Calculated properties

crystal & space group & functional & resistivity ρ at 300 K [uOhm cm] \\
\hline
Hf2SnC MAX phase & P63/mmc & DFT-PBEsol & 14.7 \\